Computed values

Q: What does r2SCAN with spin-orbit coupling in second variation give for CrWF6 (R3)?
A: The magnetic anisotropy energy density K calculated with the r²SCAN functional is 23.49 MJ/m³, the magnetic anisotropy energy (MAE) per magnetic atom calculated with the r²SCAN functional is 8.255 meV and the orbital moment mL of the most magnetic atom calculated with r²SCAN is -0.031 μ_B.